DFT results

We ran r²SCAN on LiScRhAs (F-43m) and found that its formation energy from the elements is -0.93 eV/atom.

When orthorhombic niobium titanium silicide (NbTi<sub>3</sub>Si<sub>4</sub>) (Pmm2) is calculated with PET-OMat-S (machine-learned potential), the formation energy from the elements is -0.46 eV/atom.

We ran r²SCAN on trigonal Cd<sub>5</sub>SnS<sub>5</sub>Te (P3m1) and found that its formation energy from the elements is -0.56 eV/atom.

When tetragonal intermetallic Mg<sub>4</sub>La (I4/m) is calculated with HSE (remark: doubtful: it includes the strain energy of another functional's geometry), the formation energy from the elements is -0.09 eV/atom.

When ScAgSSe (R3m) is calculated with GGA-PBEsol, the formation energy from the elements is -1.18 eV/atom.

We ran HSE on cubic intermetallic ScAu<sub>2</sub>Al (Fm-3m) (remark: doubtful: it includes the strain energy of another functional's geometry) and found that its formation energy from the elements is -0.74 eV/atom.

We ran r²SCAN on Sc3O (P6322) and found that its formation energy from the elements is -1.58 eV/atom.

We ran rev-vdW-DF2 on triclinic ScAsS<sub>2</sub> (P1) and found that its formation energy from the elements is -1.34 eV/atom.

We ran LAK on ScZrTi2P2 (I4mm) (remark: doubtful: it includes the strain energy of another functional's geometry) and found that its formation energy from the elements is -1.16 eV/atom.

When monoclinic HfGe<sub>3</sub>S<sub>2</sub>Se<sub>6</sub> (Pm) is calculated with optB88-vdW, the formation energy from the elements is -0.48 eV/atom.

When tetragonal copper zinc iodide (Cu<sub>2</sub>ZnI<sub>4</sub>) (P-42m) is calculated with PET-OMat-S+D3(BJ) (machine-learned potential), the formation energy from the elements is -0.53 eV/atom.

When Cu2TeS (Cmc21) is calculated with HSE, the formation energy from the elements is -0.15 eV/atom.

When monoclinic Si<sub>4</sub>Ge<sub>3</sub>Sn (Pm) is calculated with GGA-PBEsol, the formation energy from the elements is 0.07 eV/atom.

In experiments on BP (F-43m), the formation enthalpy is -27.6 kcal/mol, or -0.598 eV/atom (cubic, 298 K). When c-BP is calculated with HSE (remark: doubtful: it includes the strain energy of another functional's geometry), the formation energy from the elements is -0.49 eV/atom.

When monoclinic intermetallic RuAl<sub>5</sub> (P2/m) is calculated with PET-OMat-S (machine-learned potential), the formation energy from the elements is -0.24 eV/atom.

We ran GGA-PBEsol on In4GaN5 (R-3m) and found that its formation energy from the elements is 0.14 eV/atom.